Calculated properties

a LaLu(BO₃)₂(210) slab in P2₁/m was studied in r²SCAN, where its ionization energy equals 6.20 eV.
a NaCo₃O₆(001) slab in C2/m was studied in r²SCAN+U+rVV10, where its ionization energy equals 4.44 eV.
a bismuth oxyiodide(0001) slab in R-3m was studied in r²SCAN+D4, where its ionization energy equals 6.49 eV.
Within r²SCAN, the (001) surface of IrSiTe in Pbca is found to have an ionization energy of 5.48 eV.
Within r²SCAN, the (100) surface of Ag20Ge10OS20 in P-1 is found to have an ionization energy of 4.72 eV.
Within r²SCAN, a Ca₄PtO₆(11-20) slab in R-3c is found to have an ionization energy of 3.96 eV.
Within r²SCAN+rVV10, a NaCa₃AlAs₂Se₂(001) slab in P2₁/c is found to have an ionization energy of 3.58 eV.
an ordered Mg₀.₈Hg₀.₂S(210) slab in I-4 was studied in r²SCAN, where its ionization energy equals 6.42 eV.
Within PBEsol, a Sr₃InGa₃O₆(AsO₄)₂(10-10) slab in P321 is found to have an ionization energy of 5.97 eV.
Within r²SCAN, a BeTiN₂(110) slab in Pna2₁ is found to have an ionization energy of 5.71 eV.
Within PBEsol, the (100) facet of HgRhSiO₄(OH) in Pnma is found to have an ionization energy of 5.63 eV.
Within r²SCAN+rVV10, a scandium oxide(100) slab in C2/m is found to have an ionization energy of 6.85 eV.
a LiMg₂InTe₄(102) slab in I-42m was studied in r²SCAN+rVV10, where its ionization energy equals 5.67 eV.
Within r²SCAN+rVV10, an ordered BeTe₀.₅Se₀.₅(320) slab in Pna2₁ is found to have an ionization energy of 5.89 eV.
Within r²SCAN, a neodymium aluminate(10-14) slab in R-3c (remark: 4f levels left out) is found to have an ionization energy of 6.65 eV.
a CsTlTe(101) slab in Pnma was studied in r²SCAN, where its ionization energy equals 3.27 eV.